DFT results

[r²SCAN+rVV10] Si(100)-(2×1), with one F on each dimer atom, etch step (*Si)SiF3 + *Ge-F → *Si + *Ge + SiF4(g) (SiF4 leaving, with a neighbour's F; once the site has reacted with 2 F2; Ge in place of one of the site's Si neighbours), 1.18 nm² cell: zero-point vibrational energy correction to the activation barrier = -0.02 eV, ΔZPE of reaction with the products at infinite separation = -0.03 eV